Calculated properties

B2 N3 Sb1 [Cm, monoclinic] / PBE (remark: doubtful: the result may have an error that comes from the set-up or the analysis) / Sb-site bond distance averaged over the first neighbor shell 2.144 Å